First-principles data

- C18H15AlCl3P (P-1): r2SCAN+rVV10 shifted to the HSE06 gap onset of direct absorption at 1 per μm 4.94 eV, calculated onset above band gap 0.05 eV, onset of direct absorption at 10 per μm 4.95 eV, direct absorption at 589 nm 0.00 per μm, efficiency of an ideal solar cell 0.5 μm thick by direct absorption 0.0 %
- demicheleite-(Br) (bismuth thiobromide): r2SCAN+rVV10 shifted to the HSE06 gap onset of direct absorption at 1 per μm 2.83 eV, calculated onset above band gap 0.16 eV, onset of direct absorption at 10 per μm 3.34 eV, direct absorption at 589 nm 0.00 per μm, efficiency of an ideal solar cell 0.5 μm thick by direct absorption 6.1 %
- InVO2(SeO3)2 (Pm): r2SCAN shifted to the HSE06 gap onset of direct absorption at 1 per μm 3.21 eV, calculated onset above band gap 0.02 eV, onset of direct absorption at 10 per μm 3.45 eV, direct absorption at 589 nm 0.00 per μm, efficiency of an ideal solar cell 0.5 μm thick by direct absorption 2.7 %
- ZnC4N4H2S6 (Pbcn): r2SCAN+rVV10 shifted to the HSE06 gap onset of direct absorption at 1 per μm 3.52 eV, calculated onset above band gap 0.23 eV, onset of direct absorption at 10 per μm 3.62 eV, direct absorption at 589 nm 0.00 per μm, efficiency of an ideal solar cell 0.5 μm thick by direct absorption 1.4 %
- uranyl metaborate (C2/c): r2SCAN+rVV10 shifted to the HSE06 gap onset of direct absorption at 1 per μm 4.86 eV, calculated onset above band gap 0.08 eV, onset of direct absorption at 10 per μm 5.37 eV, direct absorption at 589 nm 0.00 per μm, efficiency of an ideal solar cell 0.5 μm thick by direct absorption 0.0 %
- Tl2GeOS2 (P-1): r2SCAN+rVV10 shifted to the HSE06 gap onset of direct absorption at 1 per μm 3.00 eV, calculated onset above band gap 0.23 eV, onset of direct absorption at 10 per μm 3.34 eV, direct absorption at 589 nm 0.00 per μm, efficiency of an ideal solar cell 0.5 μm thick by direct absorption 4.3 %
- CsCl4 (P2_1/c): r2SCAN+rVV10 shifted to the HSE06 gap onset of direct absorption at 1 per μm 3.83 eV, calculated onset above band gap 0.00 eV, onset of direct absorption at 10 per μm 3.83 eV, direct absorption at 589 nm 0.00 per μm, efficiency of an ideal solar cell 0.5 μm thick by direct absorption 0.2 %
- BiAsO3 (P2_1/c): r2SCAN shifted to the HSE06 gap with spin–orbit coupling onset of direct absorption at 1 per μm 3.58 eV, calculated onset above band gap 0.38 eV, onset of direct absorption at 10 per μm 3.86 eV, direct absorption at 589 nm 0.00 per μm, efficiency of an ideal solar cell 0.5 μm thick by direct absorption 0.8 %
- BaMnS2 (Pnma): r2SCAN+rVV10 shifted to the HSE06 gap onset of direct absorption at 1 per μm 3.21 eV, calculated onset above band gap 0.39 eV, onset of direct absorption at 10 per μm 3.71 eV, direct absorption at 589 nm 0.00 per μm, efficiency of an ideal solar cell 0.5 μm thick by direct absorption 3.0 %
- LaAl3Br12 (P3_121): r2SCAN+rVV10 shifted to the HSE06 gap onset of direct absorption at 1 per μm 4.91 eV, calculated onset above band gap 0.05 eV, onset of direct absorption at 10 per μm 5.80 eV, direct absorption at 589 nm 0.00 per μm, efficiency of an ideal solar cell 0.5 μm thick by direct absorption 0.0 %
- Tl(NH3)2Cl (C2/c): r2SCAN+rVV10 shifted to the HSE06 gap onset of direct absorption at 1 per μm 4.57 eV, calculated onset above band gap 0.19 eV, onset of direct absorption at 10 per μm 4.75 eV, direct absorption at 589 nm 0.00 per μm, efficiency of an ideal solar cell 0.5 μm thick by direct absorption 0.0 %
- MnONH (R3m): r2SCAN+rVV10 shifted to the HSE06 gap onset of direct absorption at 1 per μm 3.52 eV, calculated onset above band gap 0.27 eV, onset of direct absorption at 10 per μm 3.57 eV, direct absorption at 589 nm 0.00 per μm, efficiency of an ideal solar cell 0.5 μm thick by direct absorption 1.1 %